According to vdW-DF-cx, a (11-20) film of Sr2LaTe3 (about 9 Å thick ({110} on the underlying cubic axes), with Ba for the outermost Sr) (remark: doubtful) has a work function φ of 2.42 eV.

According to PBEsol, AgRbS3 (C2/c) has a calculated minimum direct band gap of 1.363 eV.